Simulation summary

We ran DFT-r2SCAN on a vacancy of N in β-Si3N4 (P63/m) (on the N site with 3 Si neighbours at a mean 1.73 Å, net spin 0 μB at charge +3 and 1 μB at charge +2) (remark: one charge is never the lowest (negative U); such energies were too low in their lab check) and found that its vertical emission energy for radiative capture of an electron by the defect in charge state +3 is 2.68 eV and its vertical optical ionization energy, hole to the valence band, initial charge state +3 is 2.31 eV.

We ran CCSD(T)//ωB97X-D3(BJ) on the gas-phase dissociative ionization e⁻ + SiH2(tBu) → SiH2⁺ + tBu + 2 e⁻ (remark: not checked against measurements) and found that its thermochemical threshold Eth(0 K) is 11.47 eV.

We ran ωB97M-V//ωB97X-D3(BJ) on loss of a neutral V atom from gaseous VH⁺ to give H⁺ (remark: not checked against measurements; a ground state's spin is unsure) and found that its E_diss at 0 K is 9.01 eV.

When an O vacancy decorated with 2 F atoms close to the a-Al2O3/bixbyite-In2O3(001) interface (0.0 Å into the bixbyite In2O3 from interface 1) is calculated with DFT-r2SCAN (remark: one site in one model; not checked against measurements), the passivation reaction energy with respect to F2 molecules, with the Fermi level at midgap of bixbyite In2O3 (negative = exothermic) is -7.74 eV and the passivation reaction energy (negative if exothermic) from 2 HF, releasing H2 (Fermi level at mid-gap of bixbyite In2O3) is -2.11 eV.

We ran RPBE on Ag at the fcc Cu Σ5 (210)[001] symmetric tilt GB (one solute atom per 0.86 nm²) (remark: only its sign in r2SCAN was checked against measurements) and found that its effect of solute on work of separation, per solute atom, Rice-Wang (positive = cohesion-enhancing, negative = embrittling), ground-state solute site on either fracture surface is -0.26 eV.

When a polar o-phase (Pca21) Hf0.5Zr0.5O2 (010) film with 6 layers of metal ions and vacuum on both sides (polar axis c, Hf and Zr in alternate planes, at +1.5% biaxial strain, bare) is calculated with r2SCAN+rVV10 (remark: not checked against measurements; it may have no barrier to the lower form; only metastable), the surface excess stress parallel to the cell edge of length 5.14 Å (positive values indicate tension) is -2.62 N/m, the in-plane surface stress normal to the 5.14 Å lattice vector (positive = tensile) is 1.00 N/m and the magnitude of the shear component of the surface stress along the 5.14 Å axis is 0.05 N/m.

When P adsorbed on free-standing single-layer 2H-WSe2 is calculated with rev-vdW-DF2 (remark: the same atoms are lower as another defect; not checked against measurements), the binding energy of the free neutral atom to the sheet (positive if bound) is 0.52 eV.

We ran HSE06 on r2SCAN+rVV10 geometries on Ga-doped wurtzite Al0.83Sc0.17N with Ga on 50% of cation sites (stress-free, one quasi-random Ga24Al16Sc8N48 cell, lowest unconstrained path found for polarization reversal in 48 formula units) (remark: not checked against measurements) and found that its ΔEsw (switching barrier) is 87.7 meV per formula unit.

When the reaction HfCl4 → HfCl3* + Cl* at a full inhibitor layer of methanethiol (bound by MeSH → CH3S* + ½ H2; 6.3 per nm²) on Ru (0001), bare (1.57 nm² cell) is calculated with r2SCAN+rVV10 (remark: an unconfirmed saddle), the Bader net atomic charge of the reacting Ru at the saddle point is 0.12 e, the Bader net atomic charge of the reacting Hf at the saddle point is 2.34 e and the Bader net atomic charge of the reacting Cl at the saddle point is -0.57 e.

When the reaction O-H* + O-Zr(NMe2)3* → (O)2Zr(NMe2)2* + HNMe2 (later ligand exchange; following O-H* + Zr(NMe2)4 → O-Zr(NMe2)3* + HNMe2; the grafted Zr is bonded to one O and one OH of the surface) on amorphous InGaZnO4 with 6.9 OH per nm² (1.16 nm² cell) is calculated with RPBE//r2SCAN+rVV10 (remark: not checked against measurements; may be largely strain; one patch of a glass that a learned potential made; other bonds change too), the reaction energy including product desorption is -0.78 eV, the pre-desorption reaction energy (to adsorbed products) is -0.90 eV and the E_des of the gaseous product is 0.12 eV.

When a (111)-oriented surface of tetragonal moly disilicide (MoSi2) (I4/mmm, tetragonal) (C11b structure, 16.3 Å slab, relaxed in the 1×1 cell, cut between atomic planes 0.37 Å apart, with Si outermost on both sides, for the Mo atom 0.53 Å below the outermost atom) is calculated with DFT-r2SCAN, the outward relaxation relative to the bulk-terminated position is -0.09 Å, the displacement parallel to the surface from the ideal bulk site is 0.03 Å, the q_Bader is 0.16 e and the nearest Mo–Si separation is 2.449 Å.

When vacancy-mediated Li diffusion in tetragonal copper dialuminide (CuAl2) (I4/mcm, tetragonal) (on Al's site, paired with a vacancy of Al, rich limits set by the pure elements or spontaneous vacancies, ignoring other compounds) is calculated with PBEsol on r2SCAN geometries (remark: the same calculation in r2SCAN missed its lab check; an upper bound; diffusion in real samples may be far faster), the Cu-rich activation energy for diffusion via equilibrium vacancies is 1.71 eV and the Al-rich activation energy for diffusion via equilibrium vacancies is 1.97 eV.

When outward N diffusion at Rh(111) (1.8 N atoms/nm², from its most stable site up to 2.15 Å deep to that on the surface) is calculated with RPBE on rescaled rev-vdW-DF2 geometries, the effective barrier for the overall process, ZPE not included is 0.05 eV.

When atomic F on hydroxylated m-ZrO2(-111) (4.5 bridging OH/nm²) (coverage 0.75 per nm²) is calculated with HSE06-D3//r2SCAN+rVV10 (remark: not checked against measurements; a bond of the surface opens), the electronic adsorption energy ΔE_ads, exothermic negative is -2.74 eV and the adsorption energy per half F2 molecule consumed, free F2 as reference is -1.97 eV.

When an O atom (bonded to C and Sn; one of 4 alike) of gaseous tetrakis(tert-butoxo)tin (Sn(OtBu)4) (isolated molecule) is calculated with r2SCAN ΔSCF on r2SCAN+rVV10 geometries, the oxygen 1s ionisation energy referred to the vacuum level and calibrated against one measured line is 536.43 eV, the O 1s CLS relative to O coordinated to 2 H in an isolated H2O molecule is -3.47 eV, the ΔBE_initial(O 1s) vs. O bonded to 2 H in H2O(g) is -0.55 eV and the O 1s final-state shift (screening part only) vs. O bonded to 2 H in H2O(g) is -2.92 eV.

When the gas-phase ligand exchange HfCl4 + Al(CH3)3 → Hf(CH3)Cl3 + Al(CH3)2Cl is calculated with collision-limit rate theory on CCSD(T)//ωB97X-D3(BJ) (remark: not checked against measurements; no saddle was found, and the real rate may be far lower), the upper-bound log₁₀[k∞(100 °C)/(cm³ molec⁻¹ s⁻¹)] is -10.3, the upper-bound log₁₀[k∞(200 °C)/(cm³ molec⁻¹ s⁻¹)] is -9.9, the upper-bound log₁₀[k∞(300 °C)/(cm³ molec⁻¹ s⁻¹)] is -9.7 and the upper-bound log₁₀[k∞(400 °C)/(cm³ molec⁻¹ s⁻¹)] is -9.6.